Simulation summary

monoclinic Pt3Ti2Zn (C2/m), (100) surface plane, 8.2 Å slab by SOGGA (remark: doubtful: it includes the strain energy of another functional's geometry) => surface energy σ 2.22 J m⁻²
MoSi2-type AlAu2 (I4/mmm), (100) surface plane, 10.0 Å slab by vdW-DF-cx (remark: doubtful: it includes the strain energy of another functional's geometry) => surface energy σ 1.69 J m⁻²
cubic AgAuMg2 (Fm-3m), (110) surface plane, 9.2 Å slab by PBEsol => surface energy σ 1.00 J m⁻²
orthorhombic Al4Au3Ca2Si2 (Cmmm), (110) surface plane, 8.1 Å slab by vdW-DF-cx (remark: doubtful: it includes the strain energy of another functional's geometry) => surface energy σ 1.33 J m⁻²